Within r²SCAN+rVV10, Sn5S7 in P-3m1, no. 164 (+0.8% biaxial strain in the (0001) plane) is found to have an average DOS within approximately ±0.4 eV of the Fermi level of 0.347 states/eV per atom and a mean in-plane stress σ∥ (positive = tensile) of 0.715 GPa.
V7Ni in Im-3m, no. 229 was studied in PET-OMat-S (machine-learned potential), where its V/N equals 13.1 Å^3/atom.
C13H10N4O5 in C2 was studied in r²SCAN+D3(BJ)-ATM, where its E_f equals -0.18 eV per atom.
Within rSCAN, Mn2CoIn in F-43m (+2.4% biaxial strain in the (001) plane) (remark: doubtful) is found to have an average DOS within approximately ±0.2 eV of the Fermi level of 0.405 states/eV per atom, an average electron speed at the Fermi level of 2.963 10⁵ m/s, an electron spin polarization in an energy window around EF of 36.91 % and a largest on-site spin moment of 3.481 μ_B.
Within rMGGAC, In2Al2Se3Te in Pm, no. 6 (remark: doubtful: the run may have ended in a false, metastable or unconverged electronic or spin state) is found to have a theoretical minimum direct band gap of 1.535 eV.
B2 RuGa (+1.5% biaxial strain in the (001) plane) was studied in optB88-vdW, where its theoretical VBM–CBM gap equals 0.00 eV.
La5CSe4 in I4, no. 79 was studied in r²SCAN+SOC, where its V/N equals 27.2 Å^3/atom.
Within vdW-DF-C09, SnGeSTe in Pm (+3% uniaxial strain along [010], other dimensions held) is found to have a harmonic mean of the directional hole effective masses of 0.264 m0.
Within PBEsol+SOC, MgLa2CoO6 in R-3, no. 148 (+1.6% uniaxial strain along [0001]) is found to have a total magnetic moment per atom of 0.10 μB per atom.
Within HSE, Y3CoC4 in C2/m (on the lattice of Ca3CoC4) is found to have an average DOS within approximately ±0.2 eV of the Fermi level of 0.290 states/eV per atom.
A sheet of Ta2MoS6 was studied in GGA-PBEsol, where its average DOS within approximately ±0.2 eV of the Fermi level equals 0.591 states/eV per atom.
ZrSn2S2Se4 in Cm, no. 8 (at 1 GPa) was studied in r²SCAN+D3(BJ), where its V/N equals 24.4 Å^3/atom.
Within GGA-PBEsol, Ru3Ni3Ge2Si2 in Cm, no. 8 (+0.5% biaxial strain in the (010) plane) is found to have a V/N of 13.6 Å^3/atom.
CaVI4 in P2/m, no. 10 was studied in rev-vdW-DF2, where its V/N equals 35.3 Å^3/atom.
AgBGe4N4 in P-43m, no. 215 was studied in PET-OMAD-S (machine-learned potential) (remark: without LO-TO splitting), where its maximum zone-center phonon frequency (no LO-TO splitting) equals 1054 cm-1.
Mg2In3GaO8 in R-3m, no. 166 was studied in SevenNet-0 (machine-learned potential), where its E_f equals -1.95 eV per atom.
Ag2HgSbTe4 in I-42m, no. 121 was studied in r²SCAN, where its density ρ equals 6.264 g/cm^3, its mean nearest-neighbour distance equals 2.801 Å, its unit-cell edge length a equals 6.569 Å, its c equals 12.88 Å and its Hg-site bond length averaged over the 4 nearest neighbours equals 2.864 Å.
Ti2MoGe2Si4 in C222, no. 21 (+1.5% biaxial strain in the (100) plane, other dimensions held) was studied in r²SCAN-L, where its average DOS within approximately ±0.2 eV of the Fermi level equals 0.326 states/eV per atom.
Ag2CuIn in P3m1 (at 16 GPa) was studied in LDA, where its theoretical VBM–CBM gap equals 0.00 eV.
La2Pd3CuGa4 in P-4m2, no. 115 (-2.4% uniaxial strain along [100]) was studied in r²SCAN (remark: doubtful), where its elastic strain energy equals 3.286 meV atom⁻¹.
Fe3Pt8 in C2/m, no. 12 was studied in SevenNet-l3i5 (machine-learned potential), where its lowest zone-centre optic mode frequency (negative when imaginary) equals 32.68 cm-1.
Within WC, BaCrS2 in P4/nmm, no. 129 (+3% biaxial strain in the (001) plane, other dimensions held) is found to have an average DOS within approximately ±0.2 eV of the Fermi level of 0.166 states/eV per atom, an electron spin polarization in an energy window around EF of 84.90 % and a largest on-site spin moment of 3.711 μ_B.
palladium monotelluride in P63mc, no. 186 was studied in r²SCAN, where its K0 equals 52 GPa.
Within mBJ, beta-yttrium disilicate in C2/m, no. 12 (at 3 GPa) (remark: doubtful) is found to have a harmonic mean of the directional hole effective masses of 2.977 m0.
Within r²SCAN, Fe9Mo3Co2 in Amm2, no. 38 (at 15 GPa) (remark: doubtful) is found to have a V/N of 11.7 Å^3/atom.
Within r²SCAN, ZnTaNi2 in P4/mmm, no. 123 (on the lattice of MgTaNi2) is found to have an average DOS within approximately ±0.2 eV of the Fermi level of 0.701 states/eV per atom and an average electron speed at the Fermi level of 3.583 10⁵ m/s.
Within HSE06+D3, ScSiS3 in R-3 (on the lattice of ScSiSe3) is found to have a theoretical VBM–CBM gap of 2.22 eV.
BaRu2SiP in I4mm, no. 107 (-3% uniaxial strain along [001]) was studied in r²SCAN+SOC, where its theoretical VBM–CBM gap equals 0.00 eV.
Within GGA-PBEsol, V4AuAlB2 in P-6m2 (remark: without LO-TO splitting) is found to have a maximum zone-center phonon frequency (no LO-TO splitting) of 709 cm-1.
LaIrAg in Imma, no. 74 (on the lattice of LaIrCu) was studied in HSE, where its average DOS within approximately ±0.2 eV of the Fermi level equals 0.264 states/eV per atom.
Within HISS, TaFeCo4 in F-43m, no. 216 is found to have a theoretical VBM–CBM gap of 0.00 eV.
MgZrIrRh in P-42m, no. 111 was studied in HSE, where its V/N equals 16.1 Å^3/atom.